First-principles data

CrAs2 (No. 12) by PBEsol+DMFT -> largest paramagnetic-state d-shell local moment at long times 0.382 μB, highest instantaneous on-site magnetic moment of the d electrons 1.994 μB, quasiparticle mass renormalization 1.359
D019 WIr3 (P63/mmc), (10-11) surface, 16.1 Å film by PBEsol -> calculated electronic band gap 0.0 eV
La3FeC3 (Cmcm), (010) surface, 10.6 Å film by HSE06 (remark: doubtful) -> electron work function 2.3 eV
Ti2Pd9Ge (No. 123), zinc dopant on a palladium site (Zn_Pd) (site 3 of 4), 1 in 36 by r2SCAN+SOC (remark: doubtful: it includes the strain energy of another functional's geometry) -> substitutional energy 0.2 eV
Lu2TaNbO8 (No. 5) by LAK -> calculated electronic band gap 4.3 eV
Mg2AuAg (No. 123), neutral magnesium vacancy (V_Mg), 32-atom cell by r2SCAN -> density of states within about 0.4 eV of the Fermi energy 0.272 states/eV per atom
Hf2S3Se (No. 11) by DD-r2SCANH -> calculated largest energy gap near the Fermi level 1.845 eV, calculated E_gap (HOMO-LUMO) 1.845 eV
IrGa4Al (No. 140), silicon dopant on a gallium site (Si_Ga), 1 in 16 by SevenNet-l3i5 (machine-learned potential) -> substitutional energy 0.3 eV
EuIr2Si2 (No. 139), (100) surface plane, 4.1 Å film by r2SCAN (remark: doubtful: it includes the strain energy of another functional's geometry) -> surface energy 1.9 J/m²
Zr2Nb2C3 (No. 166), (11-20) surface plane, 6.4 Å film by HSE06 (remark: doubtful: it includes the strain energy of another functional's geometry) -> surface energy 2.9 J/m²
chalcopyrite CdSiAs2 (No. 122), mercury dopant on a cadmium site (Hg_Cd), 1 in 10 by HSE06 (remark: doubtful: it includes the strain energy of another functional's geometry) -> substitutional energy 0.5 eV
Nb2RhCo2 (No. 127), (100) surface plane, 13.5 Å film by PBEsol -> calculated electronic band gap 0.0 eV
WRh (P4/mmm) by MVS -> density of states within about 0.2 eV of the Fermi energy 0.470 states/eV per atom, mean carrier speed at the Fermi energy 7.380 10⁵ m/s
YAlO3 perovskite, titanium dopant on an aluminum site (Ti_Al), 1 in 8 by HSE06 -> substitutional energy 0.5 eV
SrAl3Si (I4mm), neutral Si vacancy, 45-atom cell, from the pure elements by r2SCAN+SOC (remark: doubtful: it includes the strain energy of another functional's geometry) -> E_form 1.0 eV
Sc5Rh2Au (Fmmm), neutral Sc-on-Rh antisite, 32-atom cell, from the pure elements by MACE-MPA-0 (machine-learned potential) -> E_form 3.1 eV
BaH4O2Br2 (C2/c), neutral H vacancy (site 1 of 2), 36-atom cell by PBEsol -> calculated largest energy gap near the Fermi level 3.510 eV, calculated E_gap (HOMO-LUMO) 0.933 eV
BaRu2O6 (No. 55), (100) surface plane, 12.0 Å film by SevenNet-l3i5 (machine-learned potential) -> surface energy 0.7 J/m²
CuZn8 (I4/mmm) by r2SCAN -> density of states within about 0.2 eV of the Fermi energy 0.309 states/eV per atom
Ge3SeTe2 (P3m1) by PET-MAD-S 1.6 (machine-learned potential) -> cell volume per atom 26 Å³/atom
Sr2Pt2Al3 (No. 12) by rev-vdW-DF2 -> calculated electronic band gap 0.0 eV
Ca2MgZn4Ge3 (No. 115) by BEEF-vdW -> density of states within about 0.4 eV of the Fermi energy 0.215 states/eV per atom
NbW4Mo (No. 156) by PET-OMAD-S (machine-learned potential) -> single-crystal elastic constant C44 104.3 GPa, isotropic Poisson ratio (VRH) 0.331, aggregate compressional wave velocity VP 4.989 km/s, aggregate shear-wave velocity VS 2.509 km/s, Debye temperature from elastic constants 333.0 K
CsCrSe2 (No. 166), (11-20) surface plane, 5.8 Å film by PBEsol (remark: doubtful) -> surface energy 0.4 J/m²
Sc2Sb2Se3S3 (No. 6) by rVV10 -> harmonic average of the effective mass of holes over crystal directions 0.567 m0, GH 16.52 GPa, modulus of elasticity (Hill average) 42.87 GPa, frequency of the highest optical mode at Γ in the computed cell 283.8 1/cm, mixing energy relative to ScSbSe3 and ScSbS3 in the P21/m structure 10.25 meV/atom, isotropic Poisson ratio (VRH) 0.298
AgAu4In (C2) by r2SCAN -> formation enthalpy -0.1 eV atom⁻¹
NbPtGe (P-6m2) by LAK -> density of states within about 0.4 eV of the Fermi energy 0.624 states/eV per atom
Pt2Te3 (No. 12), magnesium dopant on a platinum site (Mg_Pt) (next to 3 Pt and 3 Te), 1 in 12 by TM -> density of states within about 0.4 eV of the Fermi energy 0.368 states/eV per atom
CdSnWO6 (P42nm), (100) surface, 9.7 Å film by LDA -> E_vac − E_VBM 7.8 eV
Be3ZnS3Se (R3m), Te substituting for Se, 1 in 4 by MN15 -> calculated largest energy gap near the Fermi level 3.163 eV, calculated E_gap (HOMO-LUMO) 3.163 eV
Mg5AgZn2 (No. 69), copper dopant on a zinc site (Cu_Zn), 1 in 8 by HSE06 (remark: doubtful: it includes the strain energy of another functional's geometry) -> substitutional energy -0.1 eV
NpS2 (P4/nmm), (001) surface, 22.4 Å film by LDA (remark: doubtful: it includes the strain energy of another functional's geometry) -> surface energy 0.8 J/m²